| compound | symmetry | case | theory | remark | result |
|---|---|---|---|---|---|
| Ca3Zn2Ge4 | C2/m, No. 12 | (010) facet, 6.3 Å thick layer | HSE06 | doubtful: it includes the strain energy of another functional's geometry | surface energy 0.9 J/m2 |
| In4TeSe2S | Pm | Sn substituting for In (site 4 of 8), 1 in 16 | rVV10 | - | substitution energy 0.9 eV |
| Ti3Cu4Si2 | P-62m, No. 189 | neutral titanium-on-copper antisite (TiCu) (9-fold site), vs. pure elements, 27 atoms/cell | PBEsol | - | formation energy 1.6 eV |
| BaIrPdIn2 | P4/nmm | - | r2SCAN+SOC | - | density of states within about 0.2 eV of the Fermi level 0.551 states/eV per atom |
| cubic double perovskite Sr2AlNbO6 | - | substitutional lead impurity at the aluminum site (PbAl), sublattice concentration 1/4 | HSE06 | - | calculated widest gap near the Fermi level 2.668 eV; calculated gap between filled and empty levels 0.000 eV |
| TiTa2Nb3Ru6 | I4mm | neutral Ti-on-Nb antisite (next to 1 Nb, 8 Ru, 1 Ta and 4 Ti), 24-atom cell | PBEsol | doubtful: the average over energy may be far from the value at the Fermi level itself, and can even change the other way | density of states within about 0.4 eV of the Fermi level 0.745 states/eV per atom |
| Pd3Au3Ga2 | P-62m, No. 189 | substitutional lithium impurity at the palladium site (LiPd), sublattice concentration 1/9 | r2SCAN | - | substitution energy -0.2 eV |
| Mg4Ag3In | P4/mmm, No. 123 | neutral silver vacancy defect (VAg) (site 2 of 3), vs. pure elements, 64 atoms/cell | r2SCAN | - | formation energy 0.6 eV |
| Li2B2S5 | Cmcm | Si substituting for B, 1 in 8 | PBEsol+D3(BJ) | - | net spin moment of the cell 1 μB; largest spin moment on one atom 0.302 μB |
| AuSnSbTe3 | P21/m, No. 11 | - | PBEsol | - | lattice constant a 8.316 Å; lattice constant b 4.284 Å; lattice constant c 9.899 Å; density 7.850 g/cm³; mean distance to the nearest neighbour 2.889 Å; β of the conventional cell 100.3 ° |
| NaAlSe2 | C2/c | (010) surface, 13.2 Å film | PBEsol | - | calculated band gap 2.7 eV |
| Zr4GaSb | P4/mcc | Al substituting for Ga, 1 in 4 | PBEsol | - | substitution energy 0.5 eV |